Calculated properties

Calculations on KB21H18 [C2] with DFT (r2SCAN) yield a largest longitudinal e of 0.06 C/m², a largest clamped film e31f of 0.05 C/m² and a largest harvesting figure of 0.07 GPa.
Calculations on intermetallic Zr2Pd2InBi [I-42d] with DFT (r2SCAN) yield a largest longitudinal e of 0.03 C/m², a largest longitudinal d of 0.3 pC/N, a largest shear d of 0.7 pC/N, a size of hydrostatic d of 0.0 pC/N, a largest longitudinal g of 1.2 mV m/N and a largest thickness coupling k2 of 0.0 %.
With r2SCAN+rVV10 and r2SCAN, we obtain for MoW3Se4S4 [P3m1] a largest longitudinal e of 0.05 C/m², a largest longitudinal d of 0.3 pC/N, a largest shear d of 0.5 pC/N, a size of hydrostatic d of 0.0 pC/N, a largest longitudinal g of 2.0 mV m/N and a largest thickness coupling k2 of 0.0 %.
Calculations on stannite ZnCu2SiS4 with DFT (r2SCAN) yield a largest longitudinal e of 0.12 C/m², a largest longitudinal d of 1.2 pC/N, a largest shear d of 2.3 pC/N, a size of hydrostatic d of 0.0 pC/N, a largest longitudinal g of 14.3 mV m/N and a largest thickness coupling k2 of 0.1 %.
Calculations on Ta2Co2GaSb [I-42d] with DFT (r2SCAN) yield a largest longitudinal e of 0.83 C/m², a largest longitudinal d of 4.3 pC/N, a largest shear d of 7.4 pC/N, a size of hydrostatic d of 0.0 pC/N, a largest longitudinal g of 16.2 mV m/N and a largest thickness coupling k2 of 0.8 %.
Calculations on BiKP2S6 [P21] with DFT (r2SCAN) yield a largest longitudinal e of 1.08 C/m², a largest longitudinal d of 77.4 pC/N, a largest shear d of 86.3 pC/N, a size of hydrostatic d of 53.6 pC/N, a largest longitudinal g of 354 mV m/N and a largest thickness coupling k2 of 31.9 %.
Calculations on Sr3ZrV2O9 [C2] with r2SCAN+U and HSE06 yield a largest longitudinal e of 2.80 C/m², a largest longitudinal d of 11.1 pC/N, a largest shear d of 21.7 pC/N, a size of hydrostatic d of 6.4 pC/N, a largest longitudinal g of 19.0 mV m/N and a largest thickness coupling k2 of 4.4 %.
With DFT (r2SCAN), we obtain for Nd3CuSnS7 [P63] a largest longitudinal e of 1.36 C/m², a largest longitudinal d of 84.8 pC/N, a largest shear d of 89.6 pC/N, a size of hydrostatic d of 24.0 pC/N, a largest longitudinal g of 318 mV m/N and a largest thickness coupling k2 of 20.7 %.